When mercuric silicofluoride in R-3 is calculated with r2SCAN, the mean electron mass is 0.68 m_e.
We ran SCAN+rVV10 on Y3AgAl5 in P-62m and found that its volume is 20.7 Å³/atom.
When LuScB2O6 in R-3 (-0.5% uniaxial strain along [0001]) is calculated with HSE06, the volume is 10.6 Å³/atom.
We ran PET-MAD-S 1.6+D3(BJ) (machine-learned potential) on AgSbS in C2/m (remark: without LO-TO splitting) and found that its top optical phonon is 278 cm-1.